DFT results

Formula & Symmetry & System & Functional & Remark & Result \\
\hline
Mg2NaAlTe4 (magnesium sodium aluminum telluride) & #121 & - & DFT (r2SCAN) & - & wavenumber of the lowest-lying optical phonon at the Brillouin zone centre (negative if imaginary) 46.68 cm⁻¹; average high-frequency dielectric constant 5.014; orientationally averaged refractive index in the long-wavelength limit 2.239; signed birefringence (nε − nω) 0.023 \\
Ba2La2O5 (barium lanthanum oxide) & #12 & - & MACE-MPA-0 (machine-learned potential) & - & wavenumber of the lowest-lying optical phonon at the Brillouin zone centre (negative if imaginary) 69.61 cm⁻¹ \\
Pb2Mg2S3Se & #25 & - & GW (G0W0 from r2SCAN) & - & calculated lowest direct band-gap energy E_dir 1.723 eV \\
W6PtAg & Pm-3 & - & DFT (r2SCAN) & - & atomic volume 16 A^3/atom \\
MgAu3B (magnesium gold boride) & #38 & - & rev-vdW-DF2 & doubtful: it includes the strain energy of another functional's geometry & formation energy per atom 0.1 eV atom⁻¹ \\
Sc3InO6 (scandium indium oxide) & #148 & - & MACE-MPA-0 (machine-learned potential) & - & formation energy per atom -3.2 eV atom⁻¹ \\
NaGeCl3 & R3c & +2.25% biaxial strain in the (0001) plane & DFT (r2SCAN) & - & atomic volume 31 A^3/atom \\
intermetallic MgPd3Au2 & #164 & - & DFT-PBEsol & - & formation energy per atom -0.4 eV atom⁻¹ \\
Ca4TaSbN6 & #5 & - & r2SCAN+SOC & - & harmonic mean of the directional hole effective masses 0.532 m0 \\
ZrTaNb2N4 & P3m1 & - & OFR2 & - & average DOS within approximately ±0.2 eV of the Fermi level 0.219 states/eV per atom \\
AgCuZnSnTe4 & I-4 & - & DFT (r2SCAN) & - & atomic volume 30 A^3/atom \\
MgLu2HfO6 (magnesium lutetium hafnium oxide) & #148 & - & DFT-PBEsol & - & electron band mass 0.44 m0 \\